Computed values

According to MS1, Mg₂STe(110) [I-42d] (8.6 Å film) has an E_vac − E_CBM of 2.7 eV. At the SCAN level, Pb₂SnSSe₂(100) [Imm2] (8.4 Å film) shows an E_vac − E_CBM of 3.5 eV.